Simulation summary

* ordered Ge0.75Si0.25 [Cm], under biaxial strain of -3% in the (001) plane: PBEsol (remark: doubtful: the gap is so narrow that the bands may be crossed or inverted) theoretical E_g 0.1 eV
* Co2Cu [I4/mcm]: PBE theoretical E_g 0.0 eV
* ordered Ta0.5Nb0.5P [Imm2], Imm2 ordered phase, 50% dissimilar pairs: rev-vdW-DF2 theoretical E_g 0.0 eV
* ordered Hf0.5Zr0.5SiO4 [I-4m2]: HSE06 theoretical E_g 6.5 eV
* rock-salt SnTe [Fm-3m]: HSE03 theoretical E_g 0.0 eV; vs expt.: band gap = 0.3 eV (NaCl type)
* Li3LaBi2 [P-3m1]: GW (G0W0@PBE) (remark: doubtful: the gap is so narrow that the bands may be crossed or inverted) theoretical E_g 0.0 eV
* DyFeCo4 [P-6m2], +1% (0001) biaxial strain, out-of-plane dimension fixed: PBEsol theoretical E_g 0.0 eV
* In2GaSb3N6 [Cm]: HSE06@PBE theoretical E_g 1.5 eV
* Ta3VO10 [Pm]: HSE06 theoretical E_g 2.2 eV
* GeSi2N4 [R3m]: HSE06@PBE theoretical E_g 3.9 eV
* BaCoAgIn2 [I4mm]: LAK theoretical E_g 0.0 eV
* PbCdI4 [P4/mmm]: PBE0 (remark: doubtful: the step to a band edge, which was taken from another method's bands, may not hold here) theoretical E_g 1.5 eV